Simulation summary

AlAsO$_{4}$ (I4$_{1}$/amd, no. 141) by MS0 => ΔH$_{f}$ -1.92 eV/atom; vs observed: AlAsO4 (P3121): formation enthalpy = -1431.1 kJ/mol (298.15 K)
LiCaP (P6$_{3}$/mmc, no. 194) by TPSS => hole conductivity effective mass (directional harmonic mean) 0.274 mₑ
CuAu$_{3}$Sn$_{4}$Sb$_{4}$ (P-43m, no. 215) by SevenNet-0 (machine-learned potential) => ΔH$_{f}$ -0.05 eV/atom
In5GaN2P2As2 (P1) by PET-MAD-S 1.6 (machine-learned potential) => bulk elastic modulus 79 GPa
PbCdSSe (P6$_{3}$mc, no. 186) by BEEF-vdW => average electron effective mass 0.25 mₑ
PtSi$_{2}$ (Pnnm, no. 58) by r2SCAN meta-GGA => density 8.703 g cm⁻³, average nearest-neighbour interatomic distance 2.392 Å, a 5.623 Å, b lattice parameter 6.049 Å, c-axis length 2.819 Å, average distance between Si and its 4 nearest neighbours 2.442 Å
BeO (I4/m, no. 87), ε$_{biax}$ = +4.5% in the (001) plane by DFT (PBEsol) => lowest ω$_{opt}$(Γ) (< 0 if imaginary) 254.7 cm^-1, direction-averaged lattice contribution to the thermal conductivity at room temperature 51.52 W/m-K, phonon thermal conductivity perpendicular to the c-axis at room temperature 40.82 W/m-K, κ$_{L}$,c(300 K) 72.93 W/m-K, isotropic average of the lattice thermal conductivity tensor at room temperature in the absence of isotopic disorder 51.61 W/m-K; vs observed: unstrained BeO (P63mc): thermal conductivity = 250 W/(m K) (substrate), thermal conductivity = 2.5 W/(cm K) (approximate); unstrained BeO (bromellite, P63mc): thermal conductivity = 370 W/(m K) (in the basal plane)
K$_{2}$Na$_{2}$SiO$_{4}$ (C2/m, no. 12) by HSE06 hybrid DFT => average volume per atom 13.6 Å3/atom
Mg$_{2}$HgZn$_{2}$Se$_{5}$ (R3m, no. 160) by DFT (PBEsol) => lowest ω$_{opt}$(Γ) (< 0 if imaginary) 18.53 cm^-1
Hf2ZrSe2Te4 (P3m1), +0.8% uniaxial strain along [11-20] by rVV10 => near-Fermi-level density of states (DOS, window half-width ≈ 0.2 eV) 0.229 states/eV per atom, ΔE vs. the undeformed cell 0.341 meV/atom, σ (uniaxial, tension positive) 0.544 GPa
Ba2CuAuO4 (P4/mmm), -3% biaxial strain in the (100) plane by r2SCAN meta-GGA (remark: without LO-TO splitting) => top zone-centre optical mode 659 cm^-1
Ba$_{2}$Ge$_{3}$Si (P-6m2, no. 187) by PET-OMAD-S (machine-learned potential) => Voigt–Reuss–Hill shear modulus 14.18 GPa, Hill Young's modulus E$_{H}$ 38.21 GPa, elastic stiffness c11 60.42 GPa, elastic stiffness c12 52.73 GPa, elastic stiffness c13 20.84 GPa, elastic stiffness c33 69.96 GPa